LiAsF6 (R-3, No. 148), +3% biaxial strain in the (10-10) plane, other dimensions held / HSE06@PBE / calculated minimum vertical band gap: 7.305 eV
Ti2SiGe (P2/m), +3% biaxial strain in the (001) plane, other dimensions held / r2SCAN / mean density of states in a window of roughly ±0.2 eV centred on EF: 0.508 states/eV per atom
Y6ScInN8 (C2/m, No. 12) / PBEsol / calculated band-gap energy: 0.45 eV
La2ScNb (Pmm2, No. 25) / LDA / mean density of states in a window of roughly ±0.2 eV centred on EF: 1.320 states/eV per atom / average vF: 2.550 10⁵ m/s